DFT results

r²SCAN run on Cu2HfIn (No. 225), neutral V_In, indium chemical potential at its upper limit (remark: ends as Cu on In's site beside a vacancy of Cu) finished: defect formation energy = 0.99 eV
r²SCAN run on SrBi6O4(PO4)4 (P-1), neutral Sr vacancy, Sr-rich finished: defect formation energy = 11.06 eV
r²SCAN run on YB12 (No. 225), neutral V_B, boron chemical potential at its upper limit finished: defect formation energy = 3.63 eV
r2SCAN+U run on wolframite-type NiMoO4, neutral V_Mo, molybdenum chemical potential at its upper limit finished: defect formation energy = 11.53 eV
r²SCAN run on Zn3As2O6 (No. 55), neutral V_O, 8i site at (0.09, 0.9, 0.33), O-rich conditions finished: defect formation energy = 4.24 eV
r2SCAN+rVV10 run on Ba3N (No. 193), neutral V_N, nitrogen chemical potential at its upper limit finished: defect formation energy = 2.42 eV
r²SCAN run on Cu8Ge (No. 139), neutral V_Ge, germanium chemical potential at its upper limit finished: defect formation energy = 0.90 eV
r2SCAN+rVV10 run on Ga3AlSb4 (P-43m), neutral Sb vacancy, Sb-rich finished: defect formation energy = 3.43 eV
r²SCAN run on YCo12B6 (R-3m), neutral B vacancy, B-rich finished: defect formation energy = 1.82 eV
r²SCAN run on La6BO6N3 (No. 63), neutral V_La, Wyckoff position 4c at (0, 0.05, 0.25), La-rich limit finished: defect formation energy = 8.82 eV
r²SCAN run on pyrite-type SiP2 (No. 205), neutral V_P, phosphorus chemical potential at its upper limit finished: defect formation energy = 1.69 eV
r²SCAN run on CaNi2As2 (No. 139), neutral V_As, arsenic chemical potential at its upper limit finished: defect formation energy = 2.45 eV